Simulation summary

* GaMn in R-3m, silicon substitutional on gallium (site 1 of 3), 1 out of 13: r2SCAN+rVV10 (remark: doubtful) M_tot per cell 34.82 Bohr magnetons